DFT results

With DFT (r2SCAN), we obtain for the Σ21 (111) twist grain boundary in fluorite CoSi2 (remark: not checked against measurements) an interfacial energy of the grain boundary of 1.088 J/m^2 and an excess volume per area, ΔV/A of -0.05 Å.
Calculations on the Σ89 (850)[001] symmetric tilt grain boundary in fcc Cu with DFT-PBEsol (remark: the same calculation in r2SCAN missed its lab check) yield a specific grain boundary energy of 0.951 J/m^2.
With hybrid DFT (HSE06), we obtain for the (111)[1-10] symmetrical tilt grain boundary in TiO2 with the rutile structure (remark: not checked against measurements; may depend on the cell's size) a specific grain boundary energy of 0.715 J/m^2.
With RPBE, we obtain for the Mo (bcc) Σ57[1-10](445) STGB (remark: the same calculation in r2SCAN missed its lab check) a specific grain boundary energy of 1.876 J/m^2.
Calculations on the Σ29 (730)[001] symmetric tilt grain boundary in bcc Ta with DFT (r2SCAN) (remark: this method missed its lab check) yield an interfacial energy of the grain boundary of 1.633 J/m^2 and an excess volume per area, ΔV/A of 0.24 Å.
Calculations on the (11-22) twin grain boundary in WC-structure MoP with DFT-PBEsol (remark: not checked against measurements) yield a specific grain boundary energy of 0.971 J/m^2.
With RPBE, we obtain for the Σ9 (111)/(-1-15)[1-10] asymmetric tilt grain boundary in fluorite NiSi2 (remark: not checked against measurements; a lower structure may exist) a specific grain boundary energy of 0.696 J/m^2.
With DFT-PBEsol, we obtain for the Σ7 (41-50) twin boundary in WC-type WC (remark: not checked against measurements) a specific grain boundary energy of 3.254 J/m^2.
Calculations on the Σ3 (77-5)//(-1 -1 11) asymmetric [1-10] tilt grain boundary in cubic diamond Si with DFT-PBEsol (remark: not checked against measurements; a lower structure may exist; may depend on the cell's size) yield a specific grain boundary energy of 0.751 J/m^2.
With RPBE, we obtain for the Σ59 (553)[1-10] symmetric tilt grain boundary in CsCl-type NiAl (remark: not checked against measurements) a specific grain boundary energy of 0.906 J/m^2.
Calculations on the asymmetric 60° grain boundary (1 2 0)/(-1 5 0) in C54 TiSi2 (with a the shortest axis and c the longest) with DFT (r2SCAN) (remark: not checked against measurements) yield an interfacial energy of the grain boundary of 0.94 J/m^2.
Calculations on the Σ15 (5-12)[11-2] symmetric tilt grain boundary in CsCl-type IrAl with RPBE (remark: not checked against measurements) yield a specific grain boundary energy of 1.339 J/m^2.
With RPBE, we obtain for the (213) twin boundary in MoSi2 with the C11b structure (remark: not checked against measurements) a specific grain boundary energy of 0.947 J/m^2.
With RPBE, we obtain for the Σ77 (645)[11-2] symmetric tilt grain boundary in CsCl-type RhAl (remark: not checked against measurements) a specific grain boundary energy of 1.470 J/m^2.
Calculations on the Σ13 [001](320) symmetric tilt boundary in CsCl-type RuAl with RPBE (remark: not checked against measurements; may depend on the cell's size) yield a specific grain boundary energy of 1.378 J/m^2.
With DFT-PBEsol, we obtain for the Σ43 (335)[1-10] symmetric tilt grain boundary in bcc W (remark: the same calculation in r2SCAN missed its lab check) a specific grain boundary energy of 2.031 J/m^2.
Calculations on the Σ9 (110) twist grain boundary in fcc Al with DFT (r2SCAN) (remark: this method missed its lab check) yield an interfacial energy of the grain boundary of 0.739 J/m^2 and an excess volume per area, ΔV/A of 0.43 Å.
With DFT (r2SCAN), we obtain for an asymmetric Σ9 (5 5 11)/(1 1 13) grain boundary in FCC Ir with tilt axis [1-10] (remark: this method missed its lab check) an interfacial energy of the grain boundary of 1.435 J/m^2 and an excess volume per area, ΔV/A of 0.21 Å.
Calculations on the Σ41 (540)[001] symmetric tilt grain boundary in rock-salt TiN with DFT-PBEsol (remark: not checked against measurements; a lower structure may exist) yield a specific grain boundary energy of 1.840 J/m^2.
Calculations on the (11-22)[1-100] symmetric tilt grain boundary in hcp Os with RPBE (remark: the same calculation in r2SCAN missed its lab check) yield a specific grain boundary energy of 0.831 J/m^2.
With RPBE, we obtain for [1-100] symmetric tilt grain boundary with (11-27) boundary plane in hcp Re (remark: the same calculation in r2SCAN missed its lab check; may depend on the cell's size) a specific grain boundary energy of 1.592 J/m^2.
Calculations on the asymmetric 33.6° grain boundary (-2 -13 5)/(-3 -3 2) (Σ33) in fcc Ag with DFT-PBEsol (remark: not checked against measurements; sensitive to the k-points) yield an interfacial energy of the grain boundary of 0.73 J/m^2.
With RPBE, we obtain for the Σ5 (210) twin boundary in B20 CoSi (remark: not checked against measurements) a specific grain boundary energy of 0.907 J/m^2.
Calculations on the (21-31) twin grain boundary in AlB2-structure TiB2 with DFT-PBEsol (remark: not checked against measurements) yield a specific grain boundary energy of 2.968 J/m^2.